Simulation summary

formula & case & functional & mean Born effective charge on Al atoms [e] & mean Born effective charge on Hf atoms [e] & mean Born effective charge on Mo atoms [e] & mean Born effective charge on O atoms [e] \\
\hline
monoclinic (P21/c) HfO2 with Al on 12.5% of the cation sites and Mo on 6.25% of the cation sites & stress-free, one quasi-random Hf26Al4Mo2O64 cell & r2SCAN+rVV10 & 3.39 & 5.15 & 5.98 & -2.49 \\